Computed values

With r2SCAN-D4/SMD//B3LYP-D4 with 12 explicit outer waters, we obtain for the aqueous half-reaction [MoO3F(H2O)2]⁻ + H⁺ + e⁻ ⇌ [MoOF(OH)3]⁻ + H2O (remark: the method's mean absolute error on like measurements is 0.30 V) a standard potential E° vs. SHE of -0.35 V.
With PBEsol, we obtain for wurtzite Al₀.₆₇Sc₀.₃₃N with 8.33% B on the cation sublattice ((0001) film at -1% biaxial strain, one quasi-random Al28Sc16B4N48 cell) (remark: not checked against measurements) a static dielectric constant perpendicular to c at fixed strain of 10.66 and a c-axis static dielectric constant, strain-clamped of 17.19.